Simulation summary

OH-terminated amorphous SiO2 (4.1 OH nm⁻²), band of the N-C stretch of CH3 bonded to N (mixed with the N-C stretch of CH2 bonded to C and N; the highest in wavenumber of 3 such; one mode per cell) at the reacting site after the step O-H* + Hf(NEtMe)4 → O-Hf(NEtMe)3* + HNEtMe, 1.5 nm² cell
functional: rev-vdW-DF2
remark: such values missed their lab check in r2SCAN+rVV10; one small patch, and a learned potential made the glass; the product may have lower forms
harmonic wavenumber: 1150 cm-1